Compound & Space group & System & Theory & Mean distance from P to 4 C neighbours (for the defect's P) [Å] \\
\hline
4H-carborundum & P63mc & phosphorus at the silicon position next to vanadium at the silicon position, 4H host, C1-symmetric defect of net charge +1 & RPBE at r²SCAN's lattice & 1.816 \\